According to r2SCAN+rVV10, a zero-bias MIM junction of FE Hf0.5Zr0.5O2(001) (Pca2_1) with Mo(110) on both sides (8 cation planes thick, ordered alloy, bcc Mo strained to fit the film, abrupt single-domain model, polarization counted from cubic fluorite, polarized from bottom to top, with one O vacancy between cation planes 4 and 5 from the bottom, on a site that is threefold in the bulk, one per 79 Å², neutral cell, planes counted from the interface that the polarization points away from) (remark: not checked against measurements) has an average cation charge from Bader analysis in cation layer 7 of 2.66 e and an average cation charge from Bader analysis in cation layer 8 of 2.26 e.
At the r2SCAN+rVV10 level, a shorted capacitor of polar (Pca21) ZrO2 (001) between O-ended RuO2(100) electrodes (8 cation planes thick, rutile RuO2 strained to fit the film, abrupt single-domain model, polarization counted from cubic fluorite, polarity named as it started, planes counted from the interface that the polarization points away from) (remark: not checked against measurements; the film's middle turned into the tetragonal phase; an electrode reconstructed) shows an average cation charge from Bader analysis in cation layer 7 of 2.68 e and an average cation charge from Bader analysis in cation layer 8 of 2.65 e.
According to r2SCAN+rVV10, the short-circuited TiN(111)/Pca2_1-Hf0.5Zr0.5O2(001)/TiN(111) heterostructure with each electrode terminated by its Ti plane (8 cation planes thick, ordered alloy, rock-salt TiN strained to fit the film, abrupt single-domain model, polarization counted from cubic fluorite, polarized from bottom to top, with one O vacancy in the outermost layer at the bottom interface, one per 79 Å², neutral cell, planes counted from the interface that the polarization points away from) (remark: not checked against measurements; the film became distorted at an interface) has an average cation charge from Bader analysis in cation layer 7 of 2.54 e and an average cation charge from Bader analysis in cation layer 8 of 1.96 e.
At the r2SCAN+rVV10 level, a parallel-plate capacitor of wurtzite-type AlN(0001) with both Cu(001) plates grounded (sharp-interface monodomain model, 8 cation planes numbered from tail to head of P, Cu (fcc, Fm-3m) strained to the film's in-plane cell) (remark: not checked against measurements; the electrode is strained by up to 6.4%) shows an average cation charge from Bader analysis in cation layer 7 of 2.41 e and an average cation charge from Bader analysis in cation layer 8 of 2.20 e.
At the r2SCAN+rVV10 level, an IrAl(110)/Pca2_1-Hf0.5Zr0.5O2(001)/IrAl(110) heterostructure under short-circuit boundary conditions (8 cation planes thick, ordered alloy, CsCl-type IrAl strained to fit the film, abrupt single-domain model, polarization counted from cubic fluorite, polarized from bottom to top, with one O vacancy in the outermost layer at the top interface, one per 79 Å², neutral cell, planes counted from the interface that the polarization points away from) (remark: not checked against measurements) shows an average cation charge from Bader analysis in cation layer 7 of 2.67 e and an average cation charge from Bader analysis in cation layer 8 of 2.39 e.
At the r2SCAN+rVV10 level, a zero-bias MIM junction of FE Hf0.5Zr0.5O2(001) (Pca2_1) with Pt(111) on both sides (tFE = 8 cation layers, ordered cations, fcc-Pt strained to the FE lattice, abrupt monodomain model, P vs. cubic fluorite, layer 1 at the interface P points away from) (remark: not checked against measurements; the electrode is strained by up to 5.7%; an electrode reconstructed) shows an average cation charge from Bader analysis in cation layer 7 of 2.67 e and an average cation charge from Bader analysis in cation layer 8 of 2.50 e.
At the r2SCAN+rVV10 level, a tetragonal P4mm KNbO3(001) ferroelectric capacitor with Al(001) electrodes under short-circuit boundary conditions (17 cation planes thick, ending in NbO2, fcc Al strained to fit the film, abrupt single-domain model, planes counted from the interface that the polarization points away from) (remark: not checked against measurements) shows an average cation charge from Bader analysis in cation layer 7 of 2.84 e, an average cation charge from Bader analysis in cation layer 8 of 0.83 e, an average cation charge from Bader analysis in cation layer 9 of 2.84 e, an average cation charge from Bader analysis in cation layer 10 of 0.83 e, an average cation charge from Bader analysis in cation layer 11 of 2.84 e and an average cation charge from Bader analysis in cation layer 12 of 0.83 e.
According to r2SCAN+rVV10, (0001)-oriented wurtzite-type Al0.67Sc0.33N between Re(0001) electrodes at zero bias (8 cation planes thick, ordered alloy with zigzag chains of the rarer cation, hcp Re strained to fit the film, abrupt single-domain model, planes counted from the interface that the polarization points away from) (remark: not checked against measurements) has an average cation charge from Bader analysis in cation layer 7 of 2.22 e and an average cation charge from Bader analysis in cation layer 8 of 2.12 e.
According to r2SCAN+rVV10, a TiC(001)/P4mm-KNbO3(001)/TiC(001) capacitor under short-circuit boundary conditions (16 cation planes thick, ending in NbO2 below and KO above, rock-salt TiC strained to fit the film, abrupt single-domain model, polarized toward the top interface, planes counted from the interface that the polarization points away from) (remark: not checked against measurements; the electrode is strained by up to 8.1%) has an average cation charge from Bader analysis in cation layer 7 of 2.86 e, an average cation charge from Bader analysis in cation layer 8 of 0.83 e, an average cation charge from Bader analysis in cation layer 9 of 2.86 e, an average cation charge from Bader analysis in cation layer 10 of 0.83 e, an average cation charge from Bader analysis in cation layer 11 of 2.85 e and an average cation charge from Bader analysis in cation layer 12 of 0.83 e.
At the r2SCAN+rVV10 level, a shorted parallel-plate capacitor made of (0001)-oriented WZ AlN and (111)-oriented, nitrogen-terminated TiN electrodes (monodomain film of 8 cation layers, rocksalt TiN electrodes strained to the film lattice, sharp interfaces, layer index increasing along P) (remark: not checked against measurements; an electrode reconstructed) shows an average cation charge from Bader analysis in cation layer 7 of 2.40 e and an average cation charge from Bader analysis in cation layer 8 of 2.40 e.
At the r2SCAN+rVV10 level, a RuAl(001)/BaTiO3(001)/RuAl(001) capacitor (P4mm film, Ru-terminated electrodes) under short-circuit boundary conditions (16 cation planes thick, ending in TiO2 below and BaO above, CsCl-type RuAl strained to fit the film, abrupt single-domain model, polarized away from the top interface, planes counted from the interface that the polarization points away from) (remark: not checked against measurements; the electrode is strained by up to 5.9%) shows an average cation charge from Bader analysis in cation layer 7 of 1.56 e, an average cation charge from Bader analysis in cation layer 8 of 2.29 e, an average cation charge from Bader analysis in cation layer 9 of 1.56 e, an average cation charge from Bader analysis in cation layer 10 of 2.29 e, an average cation charge from Bader analysis in cation layer 11 of 1.56 e and an average cation charge from Bader analysis in cation layer 12 of 2.29 e.
According to r2SCAN+rVV10, a short-circuited metal-ferroelectric-metal capacitor of P4mm BaTiO3(001) with RuO2-terminated SrRuO3(001) as the metal (17 cation planes thick, ending in BaO, cubic perovskite SrRuO3 strained to fit the film, abrupt single-domain model, with Sr in place of all the outermost cations at its top interface, polarized toward the top interface, planes counted from the interface that the polarization points away from) (remark: not checked against measurements) has an average cation charge from Bader analysis in cation layer 7 of 1.56 e, an average cation charge from Bader analysis in cation layer 8 of 2.30 e, an average cation charge from Bader analysis in cation layer 9 of 1.56 e, an average cation charge from Bader analysis in cation layer 10 of 2.30 e, an average cation charge from Bader analysis in cation layer 11 of 1.56 e and an average cation charge from Bader analysis in cation layer 12 of 2.30 e.